## Al4CuIr2Ag (P4mm)
HISS results
calculated band gap Eg: 0.00 eV

## Ir2VTaO8 (Immm), -0.5% biaxial strain in the (001) plane
AM05 results
calculated band gap Eg: 0.00 eV

## HfSi2O6 (Cm), on the lattice of HfTi2O6
DFT-PBEsol results
calculated band gap Eg: 2.31 eV

## tungsten monosulfide (I41md)
r2SCAN+SOC results
calculated band gap Eg: 0.00 eV

## ZnPt2Ba2 (R-3m), on the lattice of Ba2Rh2Zn
DFT-r2SCAN results
calculated band gap Eg: 0.00 eV

## ZnMgSeS (P1), -1.2% biaxial strain in the (001) plane
DFT-HSE06 results
calculated band gap Eg: 2.91 eV

## SnCdNa2Te4 (I-4)
DFT-PBEsol results
calculated band gap Eg: 1.11 eV

## TeAsBr (P3m1)
r2SCAN+D3(BJ) results
calculated band gap Eg: 1.13 eV

## Cs4SiCN4 (C2/m)
HLE17 results
calculated band gap Eg: 1.90 eV

## SnZnSc2O6 (R3), -1% uniaxial strain along [0001]
DFT-HSE06 results
calculated band gap Eg: 4.87 eV

## BiRb2SbO4 (C2)
DD-PBE0+SOC results
calculated band gap Eg: 3.83 eV

## RuAsTe (P21/c), +5.4% shear strain between [100] and [010]
DFT-HSE06 results
calculated band gap Eg: 1.62 eV

## PtTe (P42/mmc)
DFT-HSE06 results
calculated band gap Eg: 0.00 eV
measured: PtTe (orthorhombic): band gap = 0 eV (a metal, no gap)

## Pb5MgSSe5 (P2/m), +4.5% biaxial strain in the (001) plane
DFT-HSE06 results
calculated band gap Eg: 0.68 eV

## Mo3Ge2Si4 (C222)
OFR2 results
calculated band gap Eg: 0.00 eV

## ZrTe (P-6m2), +2.4% biaxial strain in the (10-10) plane
rev-vdW-DF2 results
calculated band gap Eg: 0.00 eV

## Cd3STe2 (P3m1)
r2SCAN+rVV10 results
calculated band gap Eg: 0.53 eV

## K2CdSnS4 (C2), -0.8% uniaxial strain along [010]
AM05 results
calculated band gap Eg: 2.00 eV
measured: unstrained K2CdSnS4 (monoclinic): band gap = 2.2 eV

## rutile tin dioxide, +1.2% shear strain between [001] and [110]
DFT-HSE06 results
calculated band gap Eg: 2.93 eV
measured: unstrained SnO2 (P42/mnm): band gap = 3.5 eV (approximate)

## Ca6Pd2SbAu3 (Immm)
DFT-HSE06 results
calculated band gap Eg: 0.00 eV

## AlBN2 (P3m1), at 5 GPa
DD-r2SCANH results
calculated band gap Eg: 6.36 eV

## Al2InP3 (P3m1)
DFT-HSE06 results
calculated band gap Eg: 1.97 eV

## Au2K2RbCsSb2 (Pm), -1.5% biaxial strain in the (001) plane
PBE0 results
calculated band gap Eg: 2.16 eV

## ferroelectric lithium niobate, +1.2% uniaxial strain along [0001]
DFT-r2SCAN results
calculated band gap Eg: 4.00 eV
measured: unstrained LiNbO3 (trigonal, R3c): band gap = 4.2 eV (single crystal)